transition-state theory on HSE06-D3(BJ)//r2SCAN+rVV10 run on hydroxylated monoclinic ZrO2(-111) with 4.5 bridging OH nm⁻², reaction [C2H3O2]* + MoO2Cl2 → Cl* + [C2H3O2]MoO2Cl* at a full inhibitor layer of acetic acid (bound by AcOH + OH* → C2H3O2* + H2O; 4.5 per nm²), less one molecule per cell,, cell footprint 1.33 nm², gas pressure set to 10 Pa (remark: not checked against measurements; from a constrained structure, not a true saddle; in the adsorbed product the ligand only bridges to the surface; the constraint may raise the top; the product can fall back, so it assumes a further step that takes 1 s; with estimated vibrations) finished: log10 of the net rate per site in s⁻¹, ignoring competing reactions (250 °C) = -13.0, log10 of the net rate per site in s⁻¹, ignoring competing reactions (400 °C) = -10.1, log10 of the net rate per site in s⁻¹, ignoring competing reactions (550 °C) = -9.9
harmonic transition-state theory on optB88-vdW//rev-vdW-DF2 run on the reaction Si3H8* → SiH3SiH2* + SiH3* on Si-terminated hexagonal MoSi2(10-11) (remark: the same calculation in rev-vdW-DF2 missed its lab check on barriers; a bond is so stretched that an adsorbate may be little more than its pieces; a lower path, on which other bonds change too, may exist; further bonds break past the saddle) finished: log10 of the backward rate constant in s⁻¹ (300 °C, per site at unit coverages) = -5.8
B2GP-PLYP-D3(BJ)//ωB97X-D3(BJ) run on gas-phase ion-pair formation e⁻ + AlH2Et → AlH2⁻ + C2H5⁺ + e⁻ (remark: not checked against measurements) finished: thermochemical threshold energy at 0 K = 10.35 eV
r2SCAN+rVV10 run on Ru(0001) (clean surface), reaction AlCl3 → AlCl2* + Cl* at a full inhibitor layer of aniline (bound by aniline → C6H6N* + ½ H2; 1.9 per nm²), A = 1.57 nm² per cell (remark: an unconfirmed saddle) finished: reacting Al-Cl distance at the transition state = 2.81 Å, reacting Al-Ru distance at the transition state = 3.42 Å, reacting Cl-Ru distance at the transition state = 2.74 Å
r2SCAN meta-GGA run on reduced-density amorphous InGaZnO4 (ρ = 5.53 g cm⁻³), O atom (bonded to 1 In, 1 Ga and 1 Zn; 3.77 Å from the defect) at an O vacancy (charge +2; the missing O was bonded to 3 In and 1 Ga; nearest metals Ga at 2.1 Å, In at 2.4 Å, In at 2.4 Å, In at 2.6 Å and In at 3.1 Å) (remark: not checked against measurements; a learned potential made the glass; without the cell's charged background, about 0.2 eV higher per unit of positive charge; with the core hole its sign may differ) finished: initial-state O 1s binding-energy shift (relative to its element's mean in the defect-free film) = 0.04 eV, initial-state O 1s binding-energy shift (relative to the same atom without the defect) = 0.17 eV
ωB97X-D3(BJ) run on gaseous TaCl4(OPh), name: tetrachloro(phenoxo)tantalum finished: largest Cl-Ta-O angle = 176 degrees
ωB97M-V//ωB97X-D3(BJ) run on vapor-phase GeH2 insertion into a bond of GeH4 producing GeH3GeH3 finished: reaction enthalpy at 298 K = -180.5 kJ/mol, Gibbs energy of reaction at 100 °C and 1 bar = -128.2 kJ/mol, Gibbs energy of reaction at 200 °C and 1 bar = -114.2 kJ/mol, Gibbs energy of reaction at 300 °C and 1 bar = -100.5 kJ/mol, Gibbs energy of reaction at 400 °C and 1 bar = -86.9 kJ/mol
harmonic transition-state theory on RPBE//rev-vdW-DF2 run on elementary step CHNH* → HCN* + H* at the Al/Rh-terminated (110) surface of RhAl (remark: further bonds break past the saddle) finished: log10 of the forward rate constant in s⁻¹ (200 °C) = 2.0, log10 of the forward rate constant in s⁻¹ (300 °C) = 4.2, log10 of the forward rate constant in s⁻¹ (400 °C) = 5.7, log10 of the backward rate constant in s⁻¹ (300 °C, per site at unit coverages) = 4.2
GGA-PBEsol run on orthorhombic ZrSi2 (Cmcm), Pt at the Si position, Si (4c), 1NN: Si, 2.60 Å (remark: not checked against measurements) finished: formation energy relative to that of Pt's most stable site (extreme Zr-rich limit, where a native defect costs no energy) = 0.00 eV, formation energy relative to that of Pt's most stable site (extreme Si-rich limit, where a native defect costs no energy) = 0.77 eV, formation energy relative to that of Pt's most stable site (chemical potentials midway between their two extremes) = 0.00 eV
r2SCAN+rVV10 run on amorphous SiO2 surface with an OH density of 4.1 nm⁻², inhibitor layer of chlorotrimethylsilane (bound by SiMe3Cl + H* → SiC3H9* + HCl), 1.45 nm² surface unit cell, packing density 0.7 molecules/nm² (remark: one patch of a glass that a learned potential made; the slab has a lower form; this layer may not form) finished: mean length of the Si-O bonds to the surface = 1.65 Å, mean Bader charge of a molecule's largest adsorbed fragment = 0.89 e, change in the cell's dipole moment from the uninhibited surface (positive if its positive end points outward) = 0.08 e Å
RPBE run on tetragonal WSi2 (I4/mmm), C11b phase, strained along the (100) normal, no lateral cell relaxation finished: true tensile stress (at 1.2% tensile strain) = 4.77 GPa, true tensile stress (at 3% tensile strain) = 11.2 GPa, true tensile stress (at 6% tensile strain) = 20.4 GPa, true tensile stress (at 9% tensile strain) = 27.7 GPa, true tensile stress (at 12% tensile strain) = 33.6 GPa, true tensile stress (at 15% tensile strain) = 37.7 GPa
rev-vdW-DF2 run on solid In2(C6H9F3NO)2(Me)4 (C6H9F3NO has SMILES CC(C)(C)N=C([O-])C(F)(F)F), molecular crystal, space group P21/c, 2 formula units per primitive cell, hypothetical packing copied from the Al analogue, an ordered model of a disordered crystal finished: mean In-N bond length = 2.443 Å, mean In-O bond length = 2.383 Å, mean In-C bond length = 2.151 Å, shortest intermolecular H-H contact = 2.19 Å, shortest intermolecular C-H contact = 2.84 Å, shortest intermolecular C-C contact = 3.45 Å
r2SCAN + T-matrix and Boltzmann transport run on diamond-cubic Ge (Fd-3m), interstitial Cu, net charge +1 per defect, number density 1 x 10^20/cm^3, scattering by free charge carriers excluded (remark: this method missed its lab check on dopants that give free carriers; rough, as an atom is too loosely held to be harmonic) finished: lattice thermal conductivity at 200 K = 63.0 W/(m K), lattice thermal conductivity at 400 K = 33.8 W/(m K), lattice thermal conductivity at 600 K = 23.1 W/(m K)
r2SCAN+rVV10 run on amorphous SiO2 (OH/Si = 1/6, modeled as Si36O75H6), reaction Si-OH + H2O → Si-OH + H2O of one molecule with one Si-OH bond, at a 1.61 Å scissile bond chosen as representative, where the attacked silicon has 4 O ligands and the leaving oxygen binds 1 H and 1 Si at 127° to the bond (remark: this method missed its lab check on reaction energies; the glass is a bond-switching model; an exchange, so it measures only a rearrangement of the glass) finished: reaction energy (from the free gas and the empty glass, with the by-product removed to the gas, negative if favourable) = 0.00 eV
r2SCAN meta-GGA run on ruthenium in place of an zirconium atom in amorphous Ni50Zr50, averaged over sites (remark: a learned potential made the glass) finished: Bader charge of Ru = -1.00 e, Bader volume of Ru = 20.4 Å³, magnetic moment of Ru = 0.0 μB, distance from Ru to its nearest atom = 2.52 Å
HSE06 on r2SCAN+rVV10 geometries run on wz-Al0.75Sc0.25N with a cation-site Ga concentration of 8.33%, (0001) epitaxial film, +2% biaxial strain, alloy modeled by one Al32Sc12Ga4N48 SQS, polarization reversal of 48 formula units along the lowest path found without constraints (remark: not checked against measurements) finished: switching barrier = 59.1 meV per formula unit
r2SCAN on PBEsol geometries run on hexagonal Pd2Si (P-62m), site-exchange disorder, degree of long-range order η = 0.90, 1 for perfect order, 0 for a random alloy (remark: a cell changed shape, which a film might not allow) finished: rough share of the projected density of states at the Fermi level (on Si) = 14 %, rough share of the projected density of states at the Fermi level (on Pd) = 86 %
optB88-vdW//r2SCAN+rVV10 run on amorphous Al2O3 surface with an OH density of 7.2 nm⁻², reaction [C2H5O]* + Mo(cht)(CO)3 → [C2H5O]Mo(cht)(CO)2* + CO (Mo(cht)(CO)3 = tricarbonyl(cycloheptatriene)molybdenum) at a full inhibitor layer of ethanol (bound by EtOH + OH* → C2H5O* + H2O; 5.4 per nm²), A = 1.11 nm² per cell (remark: not checked against measurements; a spectator ligand has slipped on or left its metal; an unconfirmed saddle; one patch of a glass that a learned potential made; the slab has a lower form) finished: transition-state energy (relative to the separated reactants) = 1.62 eV, activation barrier (from the adsorbed state) = 2.47 eV
PBE0-D3(BJ) run on gaseous Hf(NMe2)2 finished: dipole moment = 1.22 D, HOMO energy = -4.33 eV, computed HOMO-LUMO gap = 3.31 eV, zero-point energy = 425.6 kJ/mol, standard entropy at 298 K = 428 J/(mol K), harmonic wavenumber of the strongest infrared band = 3026 cm-1
ωB97M-V/C-PCM//B3LYP-D4 with no outer waters run on aqueous-phase ligand exchange between [TaF2(OH)3(H2O)] and HF yielding [TaF3(OH)2(H2O)] + H2O (remark: not checked against measurements, and ωB97M-V/SMD's mean absolute error on binding constants is 8.1 log units) finished: log10 of the equilibrium constant at 25 °C = 5.3
r2SCAN meta-GGA run on polar orthorhombic (Pca21) ZrO2 with Gd on 6.25% of the cation sites and compensating vacancies on 1.56% of the O sites, film orientation (111), biaxial strain -2%, one Zr30Gd2O63 SQS, switching path: uniform, polar ↔ spacer layer swap (remark: not checked against measurements; the polar phase is strongly distorted) finished: switching barrier = 23.8 meV per formula unit, energy of the reversed state relative to the start, with the dopants left in place = 13.4 meV per formula unit, spontaneous polarization (half the charge switched along c) = 42.4 μC/cm²
r2SCAN on r2SCAN+rVV10 geometries run on hydroxylated m-HfO2(-111) slab with 2.3 singly coordinated and 2.3 bridge-bonded OH groups per nm² of surface, C atom (in C7H9Ru; bonded to H, 2 C and Ru; one of 4 alike) of the adsorbed product of the step O-H* + Ru(EtCp)2 → O-Ru(EtCp)* + EtCpH, 0.76 nm⁻² coverage (remark: the product may have lower forms) finished: Bader charge of C (ground state) = -0.12 e, Bader charge of C (with the core hole, counting its charge) = -1.20 e, adsorbate's gain of Bader electrons with the core hole (which overstates the charge transfer) = 0.28, range of the initial-state C 1s shifts over the like atoms (highest less lowest) = 0.19 eV
harmonic transition-state theory on RPBE//rev-vdW-DF2 run on the reaction MoOCl2* → MoOCl* + Cl* on Si-terminated Mo5Si3(110) (remark: the barrier may be too low, as DFT didn't follow the whole path; the saddle is mainly another motion than the bond's breaking) finished: log10 of the forward rate constant in s⁻¹ (200 °C) = 8.8, log10 of the forward rate constant in s⁻¹ (300 °C) = 9.7, log10 of the forward rate constant in s⁻¹ (400 °C) = 10.3, log10 of the backward rate constant in s⁻¹ (300 °C, per site at unit coverages) = 7.7
LAK on r2SCAN geometries run on amorphous indium gallium zinc oxide with an atomic ratio of In:Ga:Zn = 1:4:1, H atom (neighbours Ga at 1.62 Å (which has 3 O), Ga at 2.15 Å (2 O); nearest O at 2.58 and 2.76 Å) at an O vacancy holding one H (charge -1; as H on metal; the missing O was bonded to 3 Ga; nearest metals Ga at 1.8 Å, Ga at 2.2 Å, Ga at 2.4 Å, Ga at 2.8 Å and Zn at 3.2 Å) (remark: such values missed their lab check, which had only other elements; a learned potential made the glass; it may ionize in a larger cell; metals trap two of the electrons, and in HSE06 such forms are almost never as stable as charge +1) finished: quadrupole coupling C_Q of ²H = 0.062 MHz, field-gradient asymmetry η = 0.28